First-principles data

Compound & Case & Theory & Remark & Result \\
\hline
polar Pca2₁ orthorhombic Hf₀.₅Zr₀.₅O₂ & ε = +3% (biaxial), (011) film, Hf₁₆Zr₁₆O₆₄ SQS supercell, uniform P reversal along the tetragonal-mediated path & HSE06 on r2SCAN+rVV10 geometries & not checked against measurements; the tetragonal structure is distorted & switching barrier 38.3 meV per formula unit \\
wurtzite GaN with Zn on 8.33% of the cation sites and Zr on 8.33% of the cation sites & (0001) film at 0% biaxial strain, one quasi-random Ga40Zn4Zr4N48 cell, lowest unconstrained path found for polarization reversal in 48 formula units & DFT (PBEsol) & not checked against measurements & switching barrier 96.5 meV per formula unit \\
polar o-ZrO₂ co-doped on the cation sublattice with Mg (6.25%) and Mo (6.25%) & no applied stress, one quasirandom Zr₂₈Mg₂Mo₂O₆₄ supercell, single-domain homogeneous reversal by way of the T phase (P4_2/nmc) & DFT (PBEsol) & not checked against measurements & switching barrier 24.8 meV per formula unit; energy of the reversed state relative to the start, with the dopants left in place -0.9 meV per formula unit; spontaneous polarization (half the charge switched along c) 53.5 μC/cm² \\
Si-doped wurtzite AlN with Si on 6.25% of cation sites and charge-compensating vacancies on 2.08% of cation sites & -2% biaxially strained (0001) film, disorder represented by a single Al₄₄Si₃N₄₈ SQS, concerted polarization flip through the flat-layered hexagonal structure & DFT-LDA & not checked against measurements & switching barrier 532.8 meV per formula unit; energy of the reversed state relative to the start, with the dopants left in place -0.2 meV per formula unit; spontaneous polarization (half the charge switched along c) 148.0 μC/cm² \\
wurtzite ZnO with Cd on 25% of the cation sites & (0001) film at 0% biaxial strain, one quasi-random Zn36Cd12O48 cell, lowest unconstrained path found for polarization reversal in 48 formula units & DFT (PBEsol) & not checked against measurements & switching barrier 52.2 meV per formula unit \\
polar orthorhombic (Pca21) ZrO2 with Y on 6.25% of the cation sites and W on 3.12% of the cation sites & stress-free, one quasi-random Zr29Y2WO64 cell, uniform polarization reversal with the polar and spacer layers swapping roles & DFT (PBEsol) & not checked against measurements & switching barrier 31.9 meV per formula unit; energy of the reversed state relative to the start, with the dopants left in place 0.4 meV per formula unit; spontaneous polarization (half the charge switched along c) 53.4 μC/cm² \\
polar orthorhombic (Pca21) HfO2 with Sc on 6.25% of the cation sites and H on 3.12% of the anion sites & stress-free, one quasi-random Hf30Sc2O62H2 cell, lowest unconstrained path found for polarization reversal in 32 formula units & r2SCAN meta-GGA & not checked against measurements & switching barrier 54.1 meV per formula unit \\
polar orthorhombic (Pca21) Hf₀.₂₅Zr₀.₇₅O₂ with Ge on 3.12% of the cation sites & zero stress, single Zr₂₄Hf₇GeO₆₄ SQS, homogeneous polarization switching via Pbcm, O ions crossing the cation planes & DFT-LDA & not checked against measurements & switching barrier 139.2 meV per formula unit; energy of the reversed state relative to the start, with the dopants left in place -0.1 meV per formula unit; spontaneous polarization (half the charge switched along c) 70.5 μC/cm² \\
Sr and Zr co-doped wurtzite GaN (4.17% and 4.17% of cation sites, respectively) & stress-free, single Ga₄₄Sr₂Zr₂N₄₈ special quasirandom structure, collective polarization reversal through the hexagonal-BN-like intermediate & DFT-LDA & not checked against measurements & switching barrier 418.4 meV per formula unit; energy of the reversed state relative to the start, with the dopants left in place 6.8 meV per formula unit; spontaneous polarization (half the charge switched along c) 130.9 μC/cm² \\
Mg and Sn co-doped wurtzite AlN (8.33% and 8.33% of cation sites, respectively) & stress-free, single Al₄₀Mg₄Sn₄N₄₈ special quasirandom structure, lowest-barrier path found without constraints for polarization reversal in 48 formula units & r2SCAN+rVV10 & not checked against measurements & switching barrier 86.6 meV per formula unit \\
Be and Hf co-doped wurtzite GaN (4.17% and 4.17% of cation sites, respectively) & stress-free, single Ga₄₄Be₂Hf₂N₄₈ special quasirandom structure, lowest-barrier path found without constraints for polarization reversal in 48 formula units & DFT (PBEsol) & not checked against measurements & switching barrier 107.7 meV per formula unit \\
polar Pca2₁ phase of HfO₂ with 6.25 cat.% Er and compensating vacancies on 1.56% of O sites & biaxially strained (0%) (111) film, single Hf₃₀Er₂O₆₃ SQS, coherent polarization reversal by exchange of the polar and nonpolar spacer layers & DFT-LDA & not checked against measurements & switching barrier 59.2 meV per formula unit; energy of the reversed state relative to the start, with the dopants left in place 16.7 meV per formula unit; spontaneous polarization (half the charge switched along c) 51.8 μC/cm² \\
polar orthorhombic (Pca21) HfO2 with Y on 6.25% of the cation sites and compensating vacancies on 1.56% of the O sites & (001) film at -3% biaxial strain, one quasi-random Hf30Y2O63 cell, uniform polarization reversal through the tetragonal structure & DFT-LDA & not checked against measurements & switching barrier 56.8 meV per formula unit; energy of the reversed state relative to the start, with the dopants left in place 20.7 meV per formula unit; spontaneous polarization (half the charge switched along c) 58.6 μC/cm² \\
polar orthorhombic (Pca21) HfO2 with Gd on 6.25% of the cation sites and compensating vacancies on 1.56% of the O sites & (111) film at 0% biaxial strain, one quasi-random Hf30Gd2O63 cell, uniform polarization reversal with oxygen crossing the cation planes, through Pbcm & DFT (PBEsol) & not checked against measurements & switching barrier 160.6 meV per formula unit; energy of the reversed state relative to the start, with the dopants left in place 3.4 meV per formula unit; spontaneous polarization (half the charge switched along c) 66.9 μC/cm² \\
polar Pca2₁ phase of HfO₂ with 6.25 cat.% Eu and compensating vacancies on 1.56% of O sites & no applied stress, one quasirandom Hf₃₀Eu₂O₆₃ supercell, single-domain homogeneous reversal by way of the T phase (P4_2/nmc) & r2SCAN+rVV10 & not checked against measurements; the tetragonal structure is distorted & switching barrier 71.1 meV per formula unit; energy of the reversed state relative to the start, with the dopants left in place 26.5 meV per formula unit; spontaneous polarization (half the charge switched along c) 49.0 μC/cm² \\
Ca and Sn co-doped wurtzite AlN (4.17% and 4.17% of cation sites, respectively) & stress-free, single Al₄₄Ca₂Sn₂N₄₈ special quasirandom structure, lowest-barrier path found without constraints for polarization reversal in 48 formula units & r2SCAN+rVV10 & not checked against measurements & switching barrier 84.9 meV per formula unit \\
polar orthorhombic (Pca21) ZrO2 with Zn on 6.25% of the cation sites and Mo on 6.25% of the cation sites & stress-free, one quasi-random Zr28Zn2Mo2O64 cell, lowest unconstrained path found for polarization reversal in 32 formula units & DFT-LDA & not checked against measurements; the saddle is unconfirmed; its saddle is one of uniform reversal & switching barrier 14.1 meV per formula unit \\
polar orthorhombic (Pca21) ZrO₂ with Ti on 12.5% of the cation sites & ε = 0% (biaxial), (111) film, Zr₂₈Ti₄O₆₄ SQS supercell, uniform P reversal along the tetragonal-mediated path & r2SCAN+rVV10 & not checked against measurements & switching barrier 36.5 meV per formula unit; energy of the reversed state relative to the start, with the dopants left in place 4.0 meV per formula unit; spontaneous polarization (half the charge switched along c) 51.8 μC/cm²; spontaneous polarization (normal to the film) 30.2 μC/cm² \\
polar o-ZrO₂ co-doped on the cation sublattice with Mg (3.12%) and Ta (6.25%) & stress-free, single Zr₂₉Ta₂MgO₆₄ special quasirandom structure, lowest-barrier path found without constraints for polarization reversal in 32 formula units & DFT-LDA & not checked against measurements & switching barrier 31.8 meV per formula unit \\
polar orthorhombic (Pca21) Hf0.5Zr0.5O2 with Ba on 6.25% of the cation sites and compensating vacancies on 3.12% of the O sites & (111) film at +2% biaxial strain, one quasi-random Hf15Zr15Ba2O62 cell, uniform polarization reversal with oxygen crossing the cation planes, through Pbcm & HSE06 on r2SCAN+rVV10 geometries & not checked against measurements; the polar phase is strongly distorted & switching barrier 158.6 meV per formula unit \\
polar Pca2₁ phase of Hf₀.₅Zr₀.₅O₂ with 3.12 cat.% Be and compensating vacancies on 1.56% of O sites & film orientation (001), biaxial strain +2%, one Zr₁₆Hf₁₅BeO₆₃ SQS, switching path: uniform, via Pbcm, oxygen through the cation planes & DFT (PBEsol) & not checked against measurements & switching barrier 148.6 meV per formula unit; energy of the reversed state relative to the start, with the dopants left in place 0.4 meV per formula unit; spontaneous polarization (half the charge switched along c) 73.2 μC/cm² \\
polar o-HfO₂ co-doped on the cation sublattice with Y (6.25%) and Ta (6.25%) & biaxially strained (+2%) (001) film, single Hf₂₈Y₂Ta₂O₆₄ SQS, coherent polarization reversal by exchange of the polar and nonpolar spacer layers & DFT-LDA & not checked against measurements & switching barrier 23.2 meV per formula unit; energy of the reversed state relative to the start, with the dopants left in place -1.8 meV per formula unit; spontaneous polarization (half the charge switched along c) 50.2 μC/cm² \\
Zn and Zr co-doped wurtzite AlN (16.7% and 16.7% of cation sites, respectively) & (0001) layer, +2% biaxial strain, one quasi-random Al₃₂Zn₈Zr₈N₄₈ structure, lowest polarization-inversion path found with no constraint on the path, 48 formula units & HSE06 on r2SCAN+rVV10 geometries & not checked against measurements & switching barrier 60.0 meV per formula unit \\
polar o-ZrO₂ co-doped on the cation sublattice with La (6.25%) and Nb (6.25%) & biaxially strained (0%) (001) film, single Zr₂₈La₂Nb₂O₆₄ SQS, coherent polarization reversal by exchange of the polar and nonpolar spacer layers & HSE06 on r2SCAN+rVV10 geometries & not checked against measurements & switching barrier 21.2 meV per formula unit \\
polar orthorhombic (Pca21) ZrO2 with uncompensated vacancies on 3.12% of the O sites & (001) film at 0% biaxial strain, Zr32O62 cell, uniform polarization reversal with the polar and spacer layers swapping roles & r2SCAN+rVV10 & not checked against measurements & switching barrier 45.5 meV per formula unit; energy of the reversed state relative to the start, with the dopants left in place 14.0 meV per formula unit; spontaneous polarization (half the charge switched along c) 54.9 μC/cm² \\
wurtzite AlN with Ca on 16.7% of the cation sites and Ti on 16.7% of the cation sites & (0001) film at -3% biaxial strain, one quasi-random Al32Ca8Ti8N48 cell, lowest unconstrained path found for polarization reversal in 48 formula units & DFT (PBEsol) & not checked against measurements & switching barrier 59.0 meV per formula unit \\
polar orthorhombic (Pca21) HfO2 with La on 6.25% of the cation sites and Nb on 6.25% of the cation sites & (001) film at -2% biaxial strain, one quasi-random Hf28La2Nb2O64 cell, lowest unconstrained path found for polarization reversal in 32 formula units & HSE06 on r2SCAN+rVV10 geometries & not checked against measurements & switching barrier 33.4 meV per formula unit \\
Zr-doped wurtzite AlN with Zr on 6.25% of cation sites and charge-compensating vacancies on 2.08% of cation sites & (0001) layer, +3% biaxial strain, one quasi-random Al₄₄Zr₃N₄₈ structure, lowest polarization-inversion path found with no constraint on the path, 48 formula units & DFT (PBEsol) & not checked against measurements & switching barrier 56.1 meV per formula unit \\
cadmium-doped wurtzite ZnO (8.33% of cation sites) & (0001) layer, +2% biaxial strain, one quasi-random Zn₄₄Cd₄O₄₈ structure, lowest polarization-inversion path found with no constraint on the path, 48 formula units & HSE06 on r2SCAN+rVV10 geometries & not checked against measurements & switching barrier 50.7 meV per formula unit \\
polar orthorhombic (Pca21) Hf0.5Zr0.5O2 with uncompensated vacancies on 1.56% of the O sites & (111) film at 0% biaxial strain, one quasi-random Hf16Zr16O63 cell, uniform polarization reversal with the polar and spacer layers swapping roles & DFT-LDA & not checked against measurements & switching barrier 56.8 meV per formula unit; energy of the reversed state relative to the start, with the dopants left in place 7.0 meV per formula unit; spontaneous polarization (half the charge switched along c) 57.2 μC/cm² \\
polar o-ZrO₂ co-doped on the cation sublattice with Ca (3.12%) and Nb (6.25%) & stress-free, single Zr₂₉Nb₂CaO₆₄ special quasirandom structure, lowest-barrier path found without constraints for polarization reversal in 32 formula units & DFT (PBEsol) & not checked against measurements & switching barrier 31.3 meV per formula unit \\
polar orthorhombic (Pca21) HfO2 with Be on 3.12% of the cation sites and compensating vacancies on 1.56% of the O sites & (111) film at 0% biaxial strain, one quasi-random Hf31BeO63 cell, uniform polarization reversal through the tetragonal structure & HSE06 on r2SCAN+rVV10 geometries & not checked against measurements; the tetragonal structure is distorted & switching barrier 54.9 meV per formula unit \\